First-principles data

NaBH3 (P-1), (110) surface, 11.2 Å film; GGA-PBEsol; E_vac − E_VBM: 5.11 eV
cesium potassium copper antimonide (CsK₂Cu₃Sb₂) (No. 166), Kᵢ (q = 0), 32-atom supercell, elemental reference states; PET-OMat-S (machine-learned potential); defect formation energy: 0.61 eV
Zr₂N₂Te (No. 164), Ta(Zr), 1-in-12 replacement; r²SCAN; lattice parameter a: 3.693 Å; c lattice constant: 7.049 Å; average distance from the impurity site to the 4 nearest atoms: 2.048 Å; volumetric strain based on volume per atom: -0.785 %
Hf₃Co₂Au₃ intermetallic (No. 189), (10-10) facet, d_slab = 12.0 Å; HSE; electron work function: 3.80 eV
LaYAgAl intermetallic (No. 99); r²SCAN; lattice parameter a: 3.626 Å; c lattice constant: 7.794 Å; calculated density: 5.878 g cm⁻³; ⟨dNN⟩: 3.135 Å; separation of the closest pair of atoms: 3.055 Å
Pt₇PdGe₂Si₆ (No. 6), V(Pt) (q = 0) (site 4 of 7), 32-atom supercell, elemental reference states; r²SCAN+SOC (remark: doubtful: it includes the strain energy of another functional's geometry); defect formation energy: 2.03 eV
BeSiAs₂ (No. 31); rSCAN; average volume per atom: 19.0 A^3/atom
thallium tin sulfide (Tl₂Sn₂S₃) (No. 15), V(Sn) (q = 0), simulation box of 28 atoms; HISS+SOC; calculated largest Eg near the Fermi energy: 1.244 eV; calculated HOMO-LUMO gap: 1.244 eV
Zr₅In₂Sn intermetallic (No. 140); r²SCAN; D(E) averaged from about 0.4 eV below to about 0.4 eV above EF: 1.065 states/eV per atom
Pd₃CuGa₂ intermetallic (No. 123); r²SCAN (remark: doubtful); D(E) averaged from about 0.2 eV below to about 0.2 eV above EF: 0.386 states/eV per atom
tantalum ruthenium aluminum carbide (Ta₈RuAlC₆) (No. 187); r²SCAN; lattice parameter a: 3.116 Å; c lattice constant: 23.99 Å
PdCuSn₄ intermetallic (No. 69), Ag(Cu), 1-in-4 replacement; PET-MAD-S 1.6 (machine-learned potential); energy of substitution: -0.17 eV
CaLaGaSi (Amm2); N12; D(E) averaged from about 0.4 eV below to about 0.4 eV above EF: 0.622 states/eV per atom
tantalum vanadium oxide (Ta₂VO₆) (No. 136); BEEF-vdW (remark: not the ground state); calculated HOMO-LUMO gap: 0.108 eV
YbAl3 (Pm-3m); GGA-PBEsol; average volume per atom: 18.2 A^3/atom
Sc2Pd5Au5 (C2/m), Cd substituting for Au (next to 4 Au, 6 Pd and 2 Sc), 1 in 15; r²SCAN; D(E) averaged from about 0.4 eV below to about 0.4 eV above EF: 0.306 states/eV per atom
bismuth gallium oxide (Bi₃GaO₆) (No. 14), N(O) (site 2 of 3), 1-in-24 replacement; DSH; calculated HOMO-LUMO gap: 2.066 eV; total spin magnetic moment of the cell: 1 μ_B; highest spin moment of any atom: 0.592 μ_B
Pt₂Pd₂Ni₅ intermetallic (No. 12); GGA-PBEsol; calculated band gap Eg: 0.00 eV
Zr₃S₅Te (No. 157); rVV10; average volume per atom: 25.1 A^3/atom
Sr4PbS5 (I4/m); BLYP; electron effective mass m*: 0.28 m_e
gallium(III) antimonide-I, As(Ga), 1-in-16 replacement; r²SCAN; lattice parameter a: 6.159 Å; average distance from the impurity site to the 4 nearest atoms: 2.791 Å; volumetric strain based on volume per atom: 1.351 %
barium gold tin antimonide (BaAu₂SnSb) (No. 119), Sb(Sn) (q = 0), 25-atom supercell, elemental reference states; optB88-vdW (remark: doubtful: it includes the strain energy of another functional's geometry); defect formation energy: 0.12 eV
Cd8SeSTe6 (Pm); GGA-PBEsol; formation energy from the elements: -0.41 eV per atom
Pt2CuIn (I4/mmm), neutral In vacancy, 32-atom cell, from the pure elements; r²SCAN; defect formation energy: 2.79 eV